First-principles data

- Si dangling bond (backed by three Si) with added H near the interface of SiO2 on Si(001) (model 3), 0.9 Å into the Si from interface 2: HSE06 (remark: one site in one model; a lower structure may be missing; this method missed its lab check) binding energy (positive = bound) relative to interstitial H located 8.3 Å into the Si, with the Fermi level at the Si valence band maximum 1.98 eV, Eb (relative to H_i at 8.3 Å depth in Si, EF = EV + Eg/2 of Si, positive if bound) 2.54 eV, binding energy EB in the n-type limit (EF at the Si CBM, reference: H interstitial 8.3 Å into the Si, positive means bound) 2.18 eV